ordered ZnS<sub>0.5</sub>Te<sub>0.5</sub> [P-4m2, no. 115], under biaxial strain of +3.6% in the (001) plane, other dimensions fixed | LDA | m<sub>e</sub>* 0.10 m0